BaC2 (space group C2/c)
functional: rSCAN
computed band gap: 2.26 eV

Ti2HfN2 (space group Immm), at 10 GPa
functional: HISS
computed band gap: 0.00 eV